Computed values

- clean α-Al<sub>2</sub>O<sub>3</sub>(1-102), C atom (bonded to 3 H and C) of intact adsorbed EtSH, coverage 0.82 per nm²: PBEsol ΔSCF on r2SCAN+rVV10 geometries (remark: not checked against measurements; at best metastable, as a reacted form is lower) C 1s core-level shift vs. C bonded to 3 H and C in gaseous EtSH -0.41 eV
- hydroxylated β-Ga2O3(010), with 5.8 terminal OH and 5.8 bridging OH per nm², C atom (in C8H24N4Ta; bonded to 3 H and N; one of 8 alike) of the adsorbed product of the step O-H* + Ta(NMe2)5 → O-Ta(NMe2)4* + HNMe2, coverage 0.73 per nm²: HSE06 ΔSCF on r2SCAN+rVV10 geometries (remark: not checked against measurements; the product may have lower forms) ΔE<sub>B</sub>(C 1s) relative to C bonded to 3 H and N in the free Ta(NMe2)5 molecule -0.46 eV